Calculated properties

Compound  Symmetry  Theory  Remark  Result
Fm-3m MgO(100) on P63/mmc YCuO2(11-20)  -  r2SCAN+rVV10 with HSE06 band edges  -  valence band step from YCuO₂ to MgO -1.06 eV; conduction band step from YCuO₂ to MgO 1.71 eV
fcc Pt(100)/orthorhombic GeSe(100) stack  -  r2SCAN+rVV10  this method failed a lab check: work of separation  ideal work of separation (W_sep) 2.09 J/m²
β-Ga2O3/β-(Al0.625Ga0.375)2O3 heterostructure grown on β-(Al0.625Ga0.375)2O3(010)  -  a dielectric-dependent hybrid + spin-orbit coupling  -  conduction band step from β-Ga2O3 to β-(Al0.625Ga0.375)2O3 1.41 eV; calculated energy gap of β-Ga₂O₃ 5.26 eV; calculated energy gap of β-(Al0.625Ga0.375)2O3 6.74 eV
Zn3Al2Te6  R3  an optimally tuned hybrid with spin-orbit coupling  -  calculated electronic band gap 2.67 eV